First-principles data

Compound; Symmetry; Method; Remark; Top optical phonon [cm⁻¹]
SnCN2; R-3m, no. 166; DFT-r2SCAN; without LO-TO splitting; 1914